At the optB88-vdW//r²SCAN+rVV10 level, the reaction CHO2* + H* → H2 + CO2* at a full inhibitor layer of HCOOH (bound by HCOOH + NH2* → CHO2* + NH3; 4.3 per nm²) on amorphous Si3N4, surface groups: 4.3 NH2/nm² + 4.3 NH/nm² (1.16 nm² cell) (remark: r2SCAN+rVV10 missed its lab check on layers' densities and losses; its edge-sharing tetrahedra may be unusually reactive; one patch of a glass that a learned potential made; the slab has a lower form) shows an activation barrier of 3.46 eV and a reaction energy (to the separated products) of 1.94 eV.
According to PBE0-D3(BJ)//ωB97X-D3(BJ), gaseous TeH(NHMe) (name: hydrido(methylamido)tellurium) (remark: not checked against measurements) has a vertical ionization energy of 8.43 eV, an adiabatic ionization energy of 7.67 eV, an adiabatic electron affinity (the anion is in loosely held pieces) of 0.57 eV and an anion vertical detachment energy (the anion is in loosely held pieces) of 2.35 eV.
At the RPBE at r²SCAN's lattice level, a fluorine–gold defect pair (F_i–Au_Si) in silicon (charge +2, Cs but nearly C3v symmetry) shows a bond length F-Si (at the defect, 64-site cell, one k-point) of 1.643 Å.
At the r²SCAN level, a Ga dangling bond (backed by three N) near the interface of Si3N4 on the polar faces of GaN (0.6 Å into the GaN from interface 1, the Ga face, (0001), of GaN against Si3N4, total charge 0, reaction: among the atoms of Ga-H + HF, a step that breaks Ga-H, Ga-F, Si-F and N-H and forms Ga-F and H-H) (remark: one path at one site in one model; a more direct path may be much lower; not checked against measurements) shows a forward barrier of 1.53 eV and a reverse barrier of 1.08 eV.
At the transition-state theory on rev-vdW-DF2//r²SCAN+rVV10 level, MoCl5 adsorbed on a full inhibitor layer of 3-hexyne (bound by hexyne → C6H9* + ½ H2; 3.4 per nm²) on clean W(110) (1.48 nm² cell) (remark: not checked against measurements; each molecule is taken to wait as the bound ion; the adsorbed precursor is ionized, so this holds only at about one per cell; with estimated vibrations) shows a Arrhenius activation energy of molecular desorption (400 °C) of 1.09 eV, a log10 of the rate constant of molecular desorption in s⁻¹ (250 °C) of 6.3, a log10 of the rate constant of molecular desorption in s⁻¹ (400 °C) of 8.7 and a log10 of the rate constant of molecular desorption in s⁻¹ (550 °C) of 10.2.
According to harmonic transition-state theory on rev-vdW-DF2, the reaction MoH2Cp2* → MoHCp2* + H* on Mo(110) precovered with 11.4 NH per nm² (1.75 nm² cell) (remark: this method missed its lab check on clean surfaces' barriers; it may split as it lands; may be too fast, as any rise to the separated fragments isn't counted) has a log10 of the forward rate constant in s⁻¹ (200 °C) of -5.3, a log10 of the forward rate constant in s⁻¹ (300 °C) of -2.1 and a log10 of the forward rate constant in s⁻¹ (400 °C) of 0.1.
At the B2GP-PLYP-D3(BJ)//ωB97X-D3(BJ) level, gaseous RuOI2 (name: diiodooxoruthenium) (remark: not checked against measurements; a ground state's spin is unsure) shows an adiabatic ionization energy of 8.56 eV and an adiabatic electron affinity of 2.83 eV.
According to PBEsol on HSE06 geometries, fluorine incorporated on the oxygen sublattice in theta-aluminium oxide (charge 0, spin 1/2, on the O site with 3 Al at a mean 1.79 Å, about Cs symmetry, nucleus: Al with 6 O at 1.87 to 2.00 Å, 3.35 Å from the atom with the most spin, mean of 2 alike) (remark: this charge is never the stable one) has a quadrupole coupling eQVzz/h of ²⁷Al of -2.72 MHz and a net spin on the atom (in its Voronoi cell) of 0.005 electrons.
At the transition-state theory on optB88-vdW//r²SCAN+rVV10 level, dicarbonyl(cyclopentadienyl)(ethyl)ruthenium adsorbed on TiN(111) ending in a complete oxygen layer at the would-be nitrogen sites, with every third O atom bonded to H (0.93 nm² cell, gas at 10 Pa) (remark: not checked against measurements) shows a log10 of the equilibrium fractional coverage by the intact molecule, ignoring reactions (250 °C) of -5.4.
According to LDA, aluminum-doped TiO2 anatase with interstitial lithium (2 Al in place of Ti and 2 Li_int in 8 formula units) (lowest arrangement found, stress-free, space group P-4m2, the ideal anatase cell's axes a ≤ b, single domain at 0 K and fixed strain) (remark: the same calculation in r2SCAN+rVV10 missed its lab check) has a mean static permittivity of 50.4, a static permittivity along a of 63.5, a static permittivity along b of 63.5 and a static permittivity along c of 24.0.
According to r²SCAN, an O atom (bonded to 1 In and 2 Ga; to 1 In, 2 Ga and 1 Zn without the defect; 2.89 Å from the defect) at an O vacancy holding one H (charge +1; as H on metal; the missing O was bonded to 1 In, 1 Ga and 2 Zn; nearest metals Ga at 1.9 Å, In at 2.3 Å, Zn at 2.6 Å, Zn at 3.1 Å and In at 3.6 Å) in amorphous InGaZnO4 (remark: such values missed their lab check; a learned potential made the glass; includes a lasting rearrangement of the glass) has a quadrupole coupling C_Q of ¹⁷O of 5.24 MHz and a field-gradient asymmetry η of 0.53.
According to RPBE//rev-vdW-DF2, the dissociation of TiCl3* into TiCl2* and Cl* on the Si-terminated TiSi(210) surface (lattice parameters b < c < a) (remark: this method puts whole depositions too far uphill) has a reaction energy (each species adsorbed separately) of 0.28 eV.
At the PBEsol + Boltzmann transport level, fcc Al(111) with one surface Al vacancy per cell (111 Å² surface cell) (remark: the same calculation in r2SCAN missed its lab check) shows a diffuseness 1 - p of electron scattering (share of drift momentum lost, 0 if specular) of 0.626, an added resistivity times thickness per surface of a thick film of 5.59 μΩ cm nm, a diffuse-scattering cross-section per defect of 15.1 Å² and a rise in resistivity times thickness over the clean surface's, scaled to one defect per nm² of 1.35 μΩ cm nm.
According to r²SCAN+rVV10//rev-vdW-DF2, the reaction Mo(N(CH3)2)2(NH2)* → Mo(N(CH3)2)2* + NH2* on Mo/N-terminated β-Mo2N(001) (remark: this method puts whole depositions too far uphill) has a reaction energy (each species adsorbed separately) of -0.20 eV.
At the r²SCAN+rVV10 level, a 5-atom Au cluster on bare wurtzite ZnO(10-10) (unreacted with the surface) (remark: this method missed its lab check; a larger cell may hold a lower, longer shape) shows an energy of the heaped or upright form less the flat-lying form of 0.10 eV.
At the r²SCAN-D4/SMD//B3LYP-D4 with no outer waters and a literature proton hydration energy level, the acid–base equilibrium [Ga(C2H7NO)(H2O)4]³⁺ ⇌ H⁺ + [Ga(C2H7NO)(OH)(H2O)3]²⁺ in aqueous medium (ligand, in any protonation state: ethanolamine) (remark: the same calculation in ωB97M-V/SMD missed its lab check; the method's mean absolute error on like measurements is 4.0 log units) shows a pKa at 25 °C of -2.8.
According to rev-vdW-DF2//r²SCAN+rVV10, an inhibitor layer of chlorotrimethylsilane (bound by SiMe3Cl + H* → SiC3H9* + HCl) on a-HfO2 (6.7 OH/nm²) (1.19 nm² cell) (remark: r2SCAN+rVV10 missed its lab check on layers' densities and losses; one patch of a glass that a learned potential made) has a reaction energy per added molecule (from 0 to 0.8 per nm²) of -0.21 eV, a reaction energy per added molecule (from 0.8 to 1.7 per nm²) of -0.27 eV, a reaction energy per added molecule (from 1.7 to 2.5 per nm²) of 0.03 eV and a reaction energy per added molecule (from 2.5 to 3.3 per nm²) of 0.34 eV.
At the HSE06 on r²SCAN geometries level, an O atom (bonded to 4 In; 2.81 Å from the defect) at interstitial H (charge +1; as a hydroxyl; nearest metals In at 2.6 Å, Ga at 2.6 Å, In at 2.7 Å, Ga at 2.7 Å and Ga at 3.0 Å) in amorphous oxide with a metal composition of In:Ga:Zn = 2:2:1 (remark: such values missed their lab check; a learned potential made the glass) shows a quadrupole coupling C_Q of ¹⁷O of 1.39 MHz.
According to harmonic transition-state theory on optB88-vdW//rev-vdW-DF2, the elementary step Al(CH3)I* → AlI* + CH3* on θ-CuAl2(001) with Al termination (remark: the same calculation in rev-vdW-DF2 missed its lab check on barriers) has a log10 of the forward rate constant in s⁻¹ (200 °C) of 4.6, a log10 of the forward rate constant in s⁻¹ (300 °C) of 5.9, a log10 of the forward rate constant in s⁻¹ (400 °C) of 6.8 and a log10 of the backward rate constant in s⁻¹ (300 °C, per site at unit coverages) of 8.2.
At the a collision-limit estimate on PBE0-D3(BJ) level, the gas-phase reaction [Zn(vinyl)Cl]2 → 2 Zn(vinyl)Cl (remark: not checked against measurements) shows a log10 of an upper bound on the high-pressure rate constant in s⁻¹ (200 °C) of 10.0, a log10 of an upper bound on the high-pressure rate constant in s⁻¹ (300 °C) of 11.4 and a log10 of an upper bound on the high-pressure rate constant in s⁻¹ (400 °C) of 12.5.
According to r²SCAN-D4//PBE0-D3(BJ), the gas-phase reaction SiMe2(NMe2)2 → SiHMe2(NMe2) + MeN=CH2 (remark: not checked against measurements) has a reaction enthalpy at 298 K of 162.9 kJ/mol.
At the r²SCAN-D4//PBE0-D3(BJ) level, the gas-phase reaction WOBr4 → WOBr3 + Br (remark: not checked against measurements) shows a reaction enthalpy at 298 K of 225.9 kJ/mol.
According to rev-vdW-DF2//r²SCAN+rVV10, the etch step (*O)3SiH + HF(g) + HF(g) → (*O)2SiHF + *OH + HF(g) (HF breaking the Si-O back bond, with a second HF as the proton's relay) on α-cristobalite SiO2(101) with 4.9 Si-H per nm² (1.63 nm² cell) (remark: r2SCAN+rVV10 missed its lab check on barriers) has an activation barrier (from the adsorbed state) of 0.81 eV, a transition-state energy (relative to the separated reactants) of 0.11 eV, a reverse barrier (from the adsorbed products) of 0.28 eV and an overall barrier (largest rise from any state to a later one, desorption included) of 0.85 eV.
According to r²SCAN, Hf_Ta in a-Ru50Ta50 (mean over sites) (remark: not checked against measurements; a learned potential made the glass; only 2 sites gave a value; sites were chosen for an easy hop of the host's atom) has a binding energy to a neighbouring Ta vacancy (positive if they attract) of 0.21 eV and a barrier to hop into a neighbouring Ta vacancy of 0.57 eV.
According to optB88-vdW//r²SCAN+rVV10, TiCl4 adsorbed on a full inhibitor layer of bis(dimethylamino)dimethylsilane (bound by SiMe2(NMe2)2 + H* → SiC4H12N* + C2H7N; 2.0 per nm²), less one molecule per cell, on a-TiO2 (4.1 OH/nm²) (1.46 nm² cell) (remark: not checked against measurements; one patch of a glass that a learned potential made) has a molecular adsorption energy (negative if bound) of -1.08 eV.
According to r²SCAN, a Ge dangling bond backed by two Si and one Ge near the interface of SiO2 on relaxed Si0.5Ge0.5(001) (0.9 Å into the Si0.5Ge0.5 from interface 1, total charge +1, reaction: Ge-H + H in a bond of the channel → bare Ge + H2) (remark: one path at one site in one model; the same calculation in HSE06 missed its lab check) has a forward barrier of 0.95 eV, a reverse barrier of 0.22 eV and a reaction energy (final less initial state) of 0.73 eV.
At the PBEsol + transition-state theory with r²SCAN vibrations level, Pt2Al3 (space group P-3m1) (0.2 at.% excess Pt) (remark: the same calculation in r2SCAN missed its lab check on diffusion in compounds; a lower path may exist) shows a Arrhenius activation energy at 300 °C of the net-transport (not tracer) diffusivity of whole formula units (along c) of 3.06 eV, a log10 of the net-transport (not tracer) diffusivity of whole formula units in cm²/s at 100 °C (along c) of -43.0, a log10 of the net-transport (not tracer) diffusivity of whole formula units in cm²/s at 300 °C (along c) of -29.3 and a log10 of the net-transport (not tracer) diffusivity of whole formula units in cm²/s at 400 °C (along c) of -25.3.
At the ωB97X-D3(BJ) level, gaseous NbMe5 (name: pentamethylniobium) shows a shortest Nb-C distance (center to ligand) of 2.139 Å, a longest Nb-C distance (center to ligand) of 2.164 Å, a smallest C-Nb-C angle of 81 degrees and a largest C-Nb-C angle of 134 degrees.
At the r²SCAN level, Zn solute at the Σ7(21-30)[0001] STGB in hcp Ru (one solute atom per 0.61 nm²) (remark: not checked against measurements; the host has moments that may be an artifact) shows a free-surface segregation energy from a substitutional site in bulk Ru (negative if bound) (solute at its most stable site on either fracture surface) of -1.80 eV.
At the optB88-vdW//rev-vdW-DF2 level, atomic H adsorbed on Si-terminated MnP-type RhSi(011) (axes b < a < c) (remark: the same calculation in rev-vdW-DF2 missed its lab check) shows a formation energy (against H2(g)) of -0.31 eV.
According to HSE06 on r²SCAN geometries, an O atom (bonded to 3 In and 1 Ga at 1.81 to 2.61 Å) in amorphous oxide with a metal composition of In:Ga:Zn = 3:2:1 (defect-free, quenched sample 1) (remark: such values missed their lab check; a learned potential made the glass) has a quadrupole coupling C_Q of ¹⁷O of -3.21 MHz.
At the r²SCAN+rVV10//rev-vdW-DF2 level, a hexagonal MoSi2(10-11) slab with a layer of N adatoms on its Si-terminated surface (1.07 nm² cell) (remark: not checked against measurements; the surface itself rearranges; a forced packing, past saturation) shows a mean formation energy per adsorbate (15.0 per nm², against N2(g)) of -0.80 eV.